First-principles data

Cs2 Na2 Po1 Te1 [Imma]; SCAN+rVV10 (remark: doubtful: it includes the strain energy of another functional's geometry); formation energy -1.09 eV per atom
Cu1 Li1 Mg2 O8 V2 [Amm2]; DFT-r2SCAN; density 3.821 g/cm³; mean distance to the nearest neighbour 1.799 Å; lattice constant a 6.231 Å; lattice constant b 5.660 Å; lattice constant c 8.601 Å; mean distance from Cu to its 4 nearest neighbours 2.043 Å
ZnO [P3m1]; GW (G0W0@HSE06); calculated band gap 3.06 eV; vs lab value: ZnO (P63mc): band gap = 3.4 eV (0 K)
Au2 Cs2 Mg2 S3 Se1 [Cm]; DFT-PBEsol; transverse speed of sound in a polycrystal 1.358 km/s; elastic Debye temperature 151.0 K
S2 Sb1 [C2/m], +1% biaxial strain in the (001) plane; PET-MAD-S 1.6+D3(BJ) (machine-learned potential) (remark: without LO-TO splitting); highest zone-center phonon 490 cm⁻¹
Zr2SSe3 [P-3m1]; DFT-r2SCAN; hole mass (harmonic mean over directions) 0.598 m_e
Ag2ScAlO4 [P-3m1], 1 + 1 superlattice; DFT-PBEsol; formation energy -2.15 eV per atom
Cu2ZnI2Cl2 [Cmm2]; DFT (LDA); calculated band gap 1.55 eV